{"formula": "TiMoAl₆", "sg": "P4/mmm, tetragonal", "case": "-1.2% (001) biaxial strain", "xc": "GGA-PBEsol", "lattice strain perpendicular to the (001) planes [%]": 0.524}
{"formula": "Pd₄Se", "sg": "P4̄2₁c, tetragonal", "case": "+0.5% (001) biaxial strain", "xc": "r²SCAN", "lattice strain perpendicular to the (001) planes [%]": -0.672}
{"formula": "Sr₃NbTi₂O₉", "sg": "P4/mmm, tetragonal", "case": "-4.5% (001) biaxial strain", "xc": "GGA-PBE", "lattice strain perpendicular to the (001) planes [%]": 3.093}
{"formula": "La2AlNiO6", "sg": "P4/mmm", "case": "+1% biaxial strain in the (001) plane", "xc": "GGA-PBEsol", "lattice strain perpendicular to the (001) planes [%]": -0.615}
{"formula": "ordered InP₀.₈As₀.₂", "sg": "I4̄m2, tetragonal", "case": "-1.5% (001) biaxial strain", "xc": "GGA-PBE", "lattice strain perpendicular to the (001) planes [%]": 1.565}
{"formula": "B₃Al₂Sb₅", "sg": "I4̄m2, tetragonal", "case": "+0.5% (001) biaxial strain", "xc": "GGA-PBE", "lattice strain perpendicular to the (001) planes [%]": -0.347}
{"formula": "KLaTi₂O₆", "sg": "I4̄2m, tetragonal", "case": "+3% (001) biaxial strain", "xc": "GGA-PBEsol", "lattice strain perpendicular to the (001) planes [%]": -1.980}
{"formula": "CuInF₄", "sg": "C2/m, monoclinic", "case": "-1.6% (001) biaxial strain", "xc": "GGA-PBEsol", "lattice strain perpendicular to the (001) planes [%]": 0.997}